First-principles data

| Crystal | Space group | System | Method | Remark | Result | observed |
|---|---|---|---|---|---|---|
| delafossite copper indium oxide | R-3m, No. 166 | (10-10) surface plane, film 5.7 angstroms in thickness | DFT (LDA) | - | calculated band gap 0.00 eV | - |
| Si2CGe | P-4m2 | P substituting for C, 1 in 8 | DFT-PBEsol | - | cell parameter a 3.508 Å; cell parameter along the c axis 5.033 Å; average of the 4 shortest interatomic distances from the doping site 2.351 Å; volume change per atom 3.978 % | - |
| molybdenum mononitride | P63/mmc, No. 194 | (10-10) surface plane, film 5.0 angstroms in thickness | DFT-r2SCAN | doubtful: it includes the strain energy of another functional's geometry | surface formation energy 2.06 J m⁻² | - |
| yttrium dicarbide | Immm, No. 71 | (100) biaxial strain, ε_∥ = +1% | DFT-r2SCAN | - | DOS near E_F (about ±0.4 eV) 0.253 states/eV per atom | - |
| ZnCd2SeTe2 | Imm2, No. 44 | (010) surface plane, film 6.6 angstroms in thickness | DFT-r2SCAN | - | electron affinity 3.88 eV | - |
| Ta3Hf2C5 | I4/mmm, No. 139 | - | DFT-PBE | - | lowest optical phonon frequency at Γ (imaginary shown as negative) 93.31 cm⁻¹ | - |
| CuPt-ordered Ga0.5Al0.5As | - | - | HSE06@PBE | - | calculated band gap 1.32 eV | - |
| GaNaCs2Cl6 | R-3m, No. 166 | - | DFT-PBEsol | - | average electron effective mass 0.73 m0 | - |
| Al2GaP2As | P3m1, No. 156 | - | MACE-MPA-0 (machine-learned potential) | - | E_form -0.52 eV per atom | - |
| NbTaScYO8 | P2, No. 3 | - | SevenNet-0 (machine-learned potential) | - | Debye temperature (elastic) 412.2 K | - |
| ordered Sc0.6In0.4N | C2/m, No. 12 | Ti_Sc (site 1 of 2), site fraction 1/9 | DFT-PBEsol | - | cell parameter a 10.59 Å; lattice parameter b 3.210 Å; cell parameter along the c axis 7.837 Å; average of the 6 shortest interatomic distances from the doping site 2.164 Å; volume change per atom -0.969 % | - |
| chromium tetraboride | Immm, No. 71 | (110) surface plane, film 4.8 angstroms in thickness | DFT (LDA) | doubtful | average nearest-neighbor distance 1.735 Å; film thickness (nucleus to nucleus) 3.089 Å; min. internuclear distance 1.631 Å | - |
| MoSnS4 | P-6m2, No. 187 | In_Sn, 25% In substitution | DFT (LDA) | - | calculated highest occupied to lowest unoccupied eigenvalue gap 0.000 eV | - |
| Cu2LiF5 | Cmcm, No. 63 | (001) surface plane, film 14.6 angstroms in thickness | DFT-r2SCAN | - | electron affinity 6.91 eV | - |
| β-lead(II) oxide | - | 2D slab, 1L | DFT (LDA) | - | cleavage energy E_cl 0.27 J m⁻² | - |
| zinc blende aluminum nitride | - | - | HSE06@PBE | - | calculated band gap 4.59 eV | band gap = 5.34 eV (zincblende) |